Simulation summary

Compound  Case  Functional  Remark  Quadrupole coupling C_Q of ¹¹⁵In [MHz]
non-crystalline InGaZnO4  In atom (bonded to 5 O; 3.89 Å from the defect) at interstitial H (charge -1; as a hydroxyl; nearest metals Ga at 2.4 Å, Zn at 2.6 Å, In at 2.8 Å, Ga at 3.1 Å and Zn at 3.3 Å)  HSE06 on r2SCAN geometries  such values missed their lab check, which had only other elements; a learned potential made the glass; metals trap two of the electrons, and in HSE06 such forms are almost never as stable as charge +1; includes a lasting rearrangement of the glass  -231